- Al2GaP3Ge3S3 in P31m: DFT (LDA) E<sub>f</sub> -0.44 eV per atom